Q: What does GGA-PBEsol give for P_S (next to 1 Hf and 2 V) in a sheet of Hf2VS4Te2 (substituted fraction x = 1/12)?
A: The DOS near EF (about ±0.4 eV) is 0.425 states/eV per atom, the electron spin polarization in an energy window around EF is 46.08 %, the total spin magnetic moment of the cell is 3.415 μB and the largest on-site spin moment is 1.241 μB.

Task: estimate the HSE12s result for TaGe (space group #216).
Answer: DOS near EF (about ±0.4 eV) 0.550 states/eV per atom

Q: What does rSCAN give for C14 YOs2 (space group P63/mmc)?
A: The DOS near EF (about ±0.4 eV) is 0.865 states/eV per atom.

Task: estimate the HSE06 hybrid DFT result for Fe_Pt (site 1 of 4) in CoPt4Ni3Si8 (space group #6) (substituted fraction x = 1/8).
Answer: DOS near EF (about ±0.4 eV) 0.195 states/eV per atom

Task: estimate the DFT-LDA result for Nb11ReAl4 (space group #9) (dopants on mutually distant sites).
Answer: DOS near EF (about ±0.4 eV) 1.130 states/eV per atom

Q: What does HSE06 hybrid DFT give for Sc2Pd2Pb (space group #127)?
A: The DOS near EF (about ±0.4 eV) is 0.429 states/eV per atom.

Q: What does GGA-PBEsol give for a neutral Fe-on-Nb antisite in ZrNb2Fe9 (space group R-3m) (36-atom cell)?
A: The DOS near EF (about ±0.4 eV) is 1.206 states/eV per atom, the electron spin polarization in an energy window around EF is -11.31 %, the total spin magnetic moment of the cell is 36.16 μB and the largest on-site spin moment is 2.700 μB.

Task: estimate the HSE06 hybrid DFT result for Au substituting for Ni (11-fold site) in Ni5Si2 (space group P2/m) (1 in 20).
Answer: DOS near EF (about ±0.4 eV) 0.284 states/eV per atom